Calculated properties

Sc$_{4}$CoCu$_{3}$ (P4/mmm) by GGA-PBEsol -> wavenumber of the lowest-lying optical phonon at the Brillouin zone centre (negative if imaginary) 74.50 1/cm
Ga$_{2}$O$_{3}$ (Pbcn), (0 1 0) slab, 5.0 Å film by GGA-PBEsol -> conduction band minimum below the vacuum level 5.31 eV [observed: Ga2O3 (β): electron affinity = 4 eV (bulk)]
Ta$_{3}$W$_{13}$ (Amm2) by HSE12s -> average DOS within approximately ±0.4 eV of the Fermi level 0.306 states/eV per atom
Ba$_{3}$Pt$_{7}$Ga$_{2}$ (C2/m), Au replacing Pt (6-fold site), 1 in 21 by SevenNet-l3i5 (machine-learned potential) -> ΔE$_{sub}$ 0.12 eV
SnGe$_{9}$Si$_{2}$ (Cm), Bi replacing Ge (site 4 of 9), 1 in 27 by r²SCAN -> ΔE$_{sub}$ 1.46 eV
AgCu$_{2}$I$_{4}$ (P-42m) by GFN1-xTB (tight binding) -> average DOS within approximately ±0.4 eV of the Fermi level 1.495 states/eV per atom
BaRh$_{2}$Sb (R-3m) by GGA-PBEsol -> C13 30.77 GPa, C33 90.54 GPa, C44 11.80 GPa, Poisson's ratio (Hill) 0.332, longitudinal acoustic velocity (polycrystalline average) 3.598 km s⁻¹, shear sound speed (polycrystalline) 1.804 km s⁻¹
HfZrN (P3m1), (11-20) slab, 14.5 Å film by GGA-PBEsol -> average DOS within approximately ±0.2 eV of the Fermi level 0.791 states/eV per atom
Tl$_{3}$ClBr$_{2}$ (P-3m1) by GGA-PBEsol -> mean atomic volume 34.0 Å³ per atom
Cd$_{3}$Hg$_{2}$Te$_{5}$ (Imm2) by r²SCAN -> hole eff. mass (directional harmonic avg.) 0.119 mₑ
Heusler ZrNi$_{2}$In, (1 1 0) slab, 8.8 Å film by vdW-DF-C09 -> average DOS within approximately ±0.2 eV of the Fermi level 0.716 states/eV per atom
RuB, (10-10) film, about 12 Å thick, with Ga for the outermost B by HSE (remark: doubtful) -> WF 4.14 eV
Al4NP3 (Cm), O substituting for N, 25% O by GGA-PBEsol -> theoretical largest gap near E$_{F}$ 0.753 eV, theoretical ε(lowest unoccupied) − ε(highest occupied) 0.000 eV
Ba3IrO6, (010) film, about 12 Å thick (on the ordered crystal's own axes), with S for the outermost O by r²SCAN -> theoretical bandgap 0.00 eV
WPdNi$_{2}$Ge$_{2}$ (P4mm), neutral B interstitial defect, 24-atom cell, from the pure elements by optB86b-vdW (remark: doubtful: it includes the strain energy of another functional's geometry) -> defect formation energy 1.05 eV
rock-salt MgSe (Fm-3m), Ta substituting for Mg, 1 in 27 by HSE -> theoretical largest gap near E$_{F}$ 1.701 eV, theoretical ε(lowest unoccupied) − ε(highest occupied) 0.674 eV, total magnetization of the cell 3 μB, maximum site-projected spin moment 1.862 μB [observed: undoped MgSe (zinc blende, F-43m): band gap = 4.05 eV (300 K)]